Within DFT (PBEsol), NiSe2 (I41/amd) is found to have an a of 6.876 angstrom and a cell parameter along the c axis of 9.705 angstrom. Within DFT (r2SCAN), the (010) surface of GeSi3C3Sn (Amm2) (6.9 Å film) is found to have a workfunction of 4.82 eV. A neutral Nb-on-Ta antisite (site 2 of 2) in TaNb2P3 (Cm) (48-atom cell, from the pure elements) was studied in r2SCAN+D3(BJ), where its formation energy E_f equals -0.16 eV. Ga on the Sn site (Ga_Sn) in Sn₂TaS₄Se₂ (P3̄m1, #164) (1-in-8 replacement) was studied in PET-OMAD-S (machine-learned potential) (remark: doubtful: it includes the strain energy of another functional's geometry), where its substitution energy E_sub equals 0.19 eV. Within r2SCAN+D3(BJ)-ATM, a (001) slab of Ir₂V (I4₁/amd, #141) (film thickness 17.3 Å) is found to have a surface formation energy of 3.75 J/m^2. Zn on the Ag site (Zn_Ag) in a sheet of TcAg₂Br₆ (1-in-8 replacement) was studied in DFT (r2SCAN), where its substitution energy E_sub equals -1.48 eV. ordered InSe₀.₂₅S₀.₇₅ (P1, #1) was studied in SevenNet-0+D3(BJ) (machine-learned potential) (remark: doubtful: it relaxed to a cell whose proportions differ from the given one's by over 8%), where its Voigt–Reuss–Hill shear modulus equals 11.47 GPa, its E_VRH equals 31.10 GPa, its maximum phonon frequency at Γ (simulation cell) equals 282.2 cm-1, its ΔH_mix relative to InSe (C2/m) and InS (C2/m) equals 1.968 meV/atom and its ν (Hill average) equals 0.355. BaPdO3 (C2/m) was studied in DFT (r2SCAN), where its volume equals 15.0 Å³/atom. HfZr2TiN4 (P-6m2) was studied in MACE-MPA-0 (machine-learned potential), where its lowest zone-center optical phonon frequency (negative if imaginary) equals 106.1 cm-1. The (010) surface of CdZn4S2Te3 (Cm) (4.2 Å film) was studied in DFT (r2SCAN), where its CBM depth below vacuum equals 2.97 eV. Within HISS, GaInPAs (Pmm2, #25) is found to have a computed bandgap energy of 1.49 eV. Within MS-PBEl, a neutral In vacancy (V_In) (site 1 of 3) in ordered In₀.₃₇₅Ga₀.₆₂₅As (Pm, #6) (32-atom host supercell, chemical potentials taken from the elemental phases) (remark: doubtful: it includes the strain energy of another functional's geometry) is found to have a formation energy E_f of 2.90 eV.